Calculated properties

Calculations on cyclo-C(CC)CHCHC(CH$_{2}$)CHCH_ads at the Ru(0001) surface with r2SCAN+rVV10//rev-vdW-DF2 (remark: the same calculation in rev-vdW-DF2 missed its lab check) yield an E$_{form}$ using CH$_{4}$ gas and H$_{2}$ gas as references of 8.88 eV.